Calculated properties

harmonic transition-state theory on RPBE//rev-vdW-DF2 run on reaction Zr(CH3O)* + H* → Zr* + CH3OH* on Si-terminated ZrSi2(021) (axes c < a < b) (remark: the path's real top is probably higher; only an estimate, as no saddle converged) finished: log10 k_fwd (s⁻¹ per site, unit coverages) at 200 °C = -11.1, log10 k_fwd (s⁻¹ per site, unit coverages) at 300 °C = -6.9, log10 k_fwd (s⁻¹ per site, unit coverages) at 400 °C = -4.0, log10 of the reverse reaction rate per site in s⁻¹ at unit coverages and 300 °C = 13.1
harmonic transition-state theory on r²SCAN+rVV10//rev-vdW-DF2 run on N₂O* → N₂* + O* on Ir(111) precovered with 7.8 Cl/nm², 1.03 nm² cell (remark: the same calculation in rev-vdW-DF2 missed its lab check on clean surfaces' barriers; the layer rearranges into a higher form than its reference, and a lower one may exist; the search may have missed a lower arrangement of the layer) finished: decadic logarithm of the forward rate coefficient in s⁻¹ at 200 °C = 6.2, decadic logarithm of the forward rate coefficient in s⁻¹ at 300 °C = 6.9, decadic logarithm of the forward rate coefficient in s⁻¹ at 400 °C = 7.3, log10 of the reverse reaction rate per site in s⁻¹ at unit coverages and 300 °C = -6.2, log10(reaction probability per collision from the gas) at 300 °C, site blocking by the layer ignored = -5.6
harmonic transition-state theory on RPBE//rev-vdW-DF2 run on reaction Ti(CH3CH(CH2)O)(CH3CH(CH3)O)3* → Ti(CH3CH(CH3)O)3* + CH3CH(CH2)O* on Si/Ti-terminated C54-TiSi2(131) (axes a < b < c) (remark: the saddle has no imaginary mode on a rigid slab) finished: decadic logarithm of the forward rate coefficient in s⁻¹ at 200 °C = 9.9, decadic logarithm of the forward rate coefficient in s⁻¹ at 300 °C = 10.4, decadic logarithm of the forward rate coefficient in s⁻¹ at 400 °C = 10.7, log10 of the reverse reaction rate per site in s⁻¹ at unit coverages and 300 °C = -7.4
harmonic transition-state theory on r²SCAN+rVV10//rev-vdW-DF2 run on reaction Cu(dmap)* → Cu(CH3N(CH3)CH2C(CH3)O)* + H* on Al/Cu-terminated η2-CuAl(001) (axes b < c < a), dmap: 1-dimethylamino-2-propoxide (remark: the same calculation in rev-vdW-DF2 missed its lab check on barriers; the barrier may be too low, as DFT didn't follow the whole path) finished: decadic logarithm of the forward rate coefficient in s⁻¹ at 200 °C = -0.1, decadic logarithm of the forward rate coefficient in s⁻¹ at 300 °C = 2.2, decadic logarithm of the forward rate coefficient in s⁻¹ at 400 °C = 3.9, log10 of the reverse reaction rate per site in s⁻¹ at unit coverages and 300 °C = 6.4
harmonic transition-state theory on r²SCAN+rVV10//rev-vdW-DF2 run on the reaction AlCl2I* → AlCl2* + I* on Al-terminated Ni2Al3(10-11) (remark: the same calculation in rev-vdW-DF2 missed its lab check on barriers) finished: decadic logarithm of the forward rate coefficient in s⁻¹ at 200 °C = 9.3, decadic logarithm of the forward rate coefficient in s⁻¹ at 300 °C = 9.9, decadic logarithm of the forward rate coefficient in s⁻¹ at 400 °C = 10.4, log10 of the reverse reaction rate per site in s⁻¹ at unit coverages and 300 °C = 10.0, log10 of the fraction of gas-phase collisions with the surface that lead to reaction at 300 °C = 0.0
harmonic transition-state theory on optB88-vdW//rev-vdW-DF2 run on reaction SiIN(C(CH3)(NCH3))(CH3)* → Me-amd* + SiI* on Sc/Si-terminated ScSi(010) (axes c < a < b), Me-amd: N,N'-dimethylacetamidinate (remark: the same calculation in rev-vdW-DF2 missed its lab check on barriers; the path may rise further; the barrier may be far too high, as the path may not begin at the reactant's lowest pose; only an estimate, as no saddle converged; further bonds break past the saddle) finished: decadic logarithm of the forward rate coefficient in s⁻¹ at 200 °C = 1.4, decadic logarithm of the forward rate coefficient in s⁻¹ at 300 °C = 3.3, decadic logarithm of the forward rate coefficient in s⁻¹ at 400 °C = 4.7, log10 of the reverse reaction rate per site in s⁻¹ at unit coverages and 300 °C = -9.6
harmonic transition-state theory on r²SCAN+rVV10//rev-vdW-DF2 run on Al(CH₃CH(CH₂)CH₃)2Br* → Al(CH₃CH(CH₂)CH₃)2* + Br* on the Al-terminated D0₂₃ ZrAl₃(110) surface (remark: the same calculation in rev-vdW-DF2 missed its lab check on barriers; a lower path, on which other bonds change too, may exist) finished: decadic logarithm of the forward rate coefficient in s⁻¹ at 200 °C = 10.2, decadic logarithm of the forward rate coefficient in s⁻¹ at 300 °C = 10.6, decadic logarithm of the forward rate coefficient in s⁻¹ at 400 °C = 10.9, log10 of the reverse reaction rate per site in s⁻¹ at unit coverages and 300 °C = 8.9, log10 of the fraction of gas-phase collisions with the surface that lead to reaction at 300 °C = 0.0
harmonic transition-state theory on RPBE//rev-vdW-DF2 run on cleavage of iodine from surface-bound SiH₂I₂, with SiH₂I and I both staying adsorbed, on Mo₅Si₃(110) terminated by silicon (remark: the barrier may be too low, as DFT didn't follow the whole path; it probably has a faster way to split) finished: decadic logarithm of the forward rate coefficient in s⁻¹ at 200 °C = 8.4, decadic logarithm of the forward rate coefficient in s⁻¹ at 300 °C = 9.2, decadic logarithm of the forward rate coefficient in s⁻¹ at 400 °C = 9.7, log10 of the reverse reaction rate per site in s⁻¹ at unit coverages and 300 °C = -1.3, log10 of the fraction of gas-phase collisions with the surface that lead to reaction at 300 °C = -4.2
harmonic transition-state theory on RPBE//rev-vdW-DF2 run on reaction Ru(Me-amd)2(CO)2* + O* → Ru(CH3NC(CH3)NCH2)(Me-amd)(CO)2* + OH* on Ru(10-15) precovered with 5.9 O per nm², 1.69 nm² cell, Me-amd: N,N'-dimethylacetamidinate (remark: the layer rearranges into a higher form than its reference, and a lower one may exist; the search may have missed a lower arrangement of the layer; may be too fast, as any rise to the separated fragments isn't counted) finished: log10 k_fwd (s⁻¹ per site, unit coverages) at 200 °C = -1.2, log10 k_fwd (s⁻¹ per site, unit coverages) at 300 °C = 1.3, log10 k_fwd (s⁻¹ per site, unit coverages) at 400 °C = 3.1
harmonic transition-state theory on RPBE//rev-vdW-DF2 run on I transfer from adsorbed SiFI₂ to the Ni/Si-terminated NiSi(010) surface (unit cell with b < a < c) to give SiFI* and I* finished: decadic logarithm of the forward rate coefficient in s⁻¹ at 200 °C = 11.1, decadic logarithm of the forward rate coefficient in s⁻¹ at 300 °C = 11.2, decadic logarithm of the forward rate coefficient in s⁻¹ at 400 °C = 11.3, log10 of the reverse reaction rate per site in s⁻¹ at unit coverages and 300 °C = 3.9
harmonic transition-state theory on optB88-vdW//rev-vdW-DF2 run on cyclo[C(CHCH₃)CHCHCHCH]* + O* → cyclo[C(CHCH₂)CHCHCHCH]* + OH* on Rh(100) (remark: the same calculation in rev-vdW-DF2 missed its lab check on barriers; a lower path, on which other bonds change too, may exist) finished: log10 k_fwd (s⁻¹ per site, unit coverages) at 200 °C = 3.0, log10 k_fwd (s⁻¹ per site, unit coverages) at 300 °C = 4.6, log10 k_fwd (s⁻¹ per site, unit coverages) at 400 °C = 5.8, log10 of the reverse reaction rate per site in s⁻¹ at unit coverages and 300 °C = 2.3
harmonic transition-state theory on optB88-vdW//rev-vdW-DF2 run on the reaction CH3CH(CH3)O* → CH3CH(CH2)O* + H* on Si/Ti-terminated Ti5Si3(0001) (remark: the same calculation in rev-vdW-DF2 missed its lab check on barriers; the program warned about an electronic state; further bonds break past the saddle) finished: decadic logarithm of the forward rate coefficient in s⁻¹ at 200 °C = 2.6, decadic logarithm of the forward rate coefficient in s⁻¹ at 300 °C = 4.3, decadic logarithm of the forward rate coefficient in s⁻¹ at 400 °C = 5.5, log10 of the reverse reaction rate per site in s⁻¹ at unit coverages and 300 °C = -0.7
harmonic transition-state theory on optB88-vdW//rev-vdW-DF2 run on C₂H₆(ads) → C₂H₅(ads) + H(ads) on HfSi(210) (Si termination, b < c < a setting) (remark: the same calculation in rev-vdW-DF2 missed its lab check on barriers) finished: decadic logarithm of the forward rate coefficient in s⁻¹ at 200 °C = 2.0, decadic logarithm of the forward rate coefficient in s⁻¹ at 300 °C = 3.8, decadic logarithm of the forward rate coefficient in s⁻¹ at 400 °C = 5.1, log10 of the reverse reaction rate per site in s⁻¹ at unit coverages and 300 °C = 9.5, log10 of the fraction of gas-phase collisions with the surface that lead to reaction at 300 °C = -7.5
harmonic transition-state theory on r²SCAN+rVV10//rev-vdW-DF2 run on the reaction AlH(CH3)2* → Al(CH3)2* + H* on Al/Ni-terminated NiAl(110) precovered with 3.2 CH2CHCH2 per nm², 0.94 nm² cell (remark: the same calculation in rev-vdW-DF2 missed its lab check on clean surfaces' barriers) finished: decadic logarithm of the forward rate coefficient in s⁻¹ at 200 °C = 11.0, decadic logarithm of the forward rate coefficient in s⁻¹ at 300 °C = 11.5, decadic logarithm of the forward rate coefficient in s⁻¹ at 400 °C = 11.8, log10(reaction probability per collision from the gas) at 300 °C, site blocking by the layer ignored = 0.0
harmonic transition-state theory on RPBE//rev-vdW-DF2 run on reaction AlH2(Me-amd)* → AlH(Me-amd)* + H* on Al/Ru-terminated RuAl(110), Me-amd: N,N'-dimethylacetamidinate finished: decadic logarithm of the forward rate coefficient in s⁻¹ at 200 °C = 11.4, decadic logarithm of the forward rate coefficient in s⁻¹ at 300 °C = 11.8, decadic logarithm of the forward rate coefficient in s⁻¹ at 400 °C = 12.0, log10 of the fraction of gas-phase collisions with the surface that lead to reaction at 300 °C = 0.0
harmonic transition-state theory on r²SCAN+rVV10//rev-vdW-DF2 run on reaction H2* → 2 H* on Al-terminated γ-TiAl(110) precovered with 13.9 N per nm², 1.37 nm² cell (remark: the same calculation in rev-vdW-DF2 missed its lab check on clean surfaces' barriers; the surface itself rearranges; the layer rearranges into a lower form than its reference; an adsorbed state may be short-lived; the layer has a lower arrangement that the search missed; counts from the reactant's rearranged layer; the top may be too high, as its layer is in a higher form than the reactant's; may include a further rebuilding of the surface; a lower path may have been missed; the slab's lower magnetic state isn't used) finished: decadic logarithm of the forward rate coefficient in s⁻¹ at 200 °C = 6.9, decadic logarithm of the forward rate coefficient in s⁻¹ at 300 °C = 7.9, decadic logarithm of the forward rate coefficient in s⁻¹ at 400 °C = 8.5